rhombohedral Cd₂PI (R3m, rhombohedral), -0.75% (0001) biaxial strain by DFT-PBEsol => frequency of the lowest Γ-point optical mode (negative values denote imaginary frequencies) 33.49 cm⁻¹
rhombohedral ZnCdO₂ (R3m, rhombohedral), +1% [0001] uniaxial strain by DFT-PBE => frequency of the lowest Γ-point optical mode (negative values denote imaginary frequencies) 63.80 cm⁻¹
hcp Cd (P6₃/mmc, hexagonal), +2% (0001) biaxial strain, out-of-plane dimension fixed by MACE-MPA-0 (machine-learned potential) => frequency of the lowest Γ-point optical mode (negative values denote imaginary frequencies) 28.60 cm⁻¹
Mg2AgCd (Fm-3m), at 4 GPa by PET-MAD-S 1.6 (machine-learned potential) => frequency of the lowest Γ-point optical mode (negative values denote imaginary frequencies) 95.70 cm⁻¹
trigonal Zn₂MgSe₃ (P3m1, trigonal) by DFT-r2SCAN => frequency of the lowest Γ-point optical mode (negative values denote imaginary frequencies) 48.08 cm⁻¹
trigonal Zn₂SSe (P3m1, trigonal) by PET-OMAD-S (machine-learned potential) => frequency of the lowest Γ-point optical mode (negative values denote imaginary frequencies) 60.60 cm⁻¹
cubic CoGe by PET-MAD-S 1.6 (machine-learned potential) => frequency of the lowest Γ-point optical mode (negative values denote imaginary frequencies) 138.2 cm⁻¹
Cd2STe (P-4m2) by DFT-PBE => frequency of the lowest Γ-point optical mode (negative values denote imaginary frequencies) 43.16 cm⁻¹
RbO4Cl (F-43m), on the lattice of CsO4Cl by PBEsol+D3(BJ) => frequency of the lowest Γ-point optical mode (negative values denote imaginary frequencies) -44.04 cm⁻¹
LuScO3 (I4/mcm) by DFT-PBE => frequency of the lowest Γ-point optical mode (negative values denote imaginary frequencies) -268.0 cm⁻¹
cubic Ru₂PbSrO₆ (Fm3̄m, cubic) by PET-OMat-S (machine-learned potential) => frequency of the lowest Γ-point optical mode (negative values denote imaginary frequencies) -192.9 cm⁻¹
CuAu-ordered GaInP₂ (P4̄m2, tetragonal) by PET-OMAD-S (machine-learned potential) => frequency of the lowest Γ-point optical mode (negative values denote imaginary frequencies) 71.15 cm⁻¹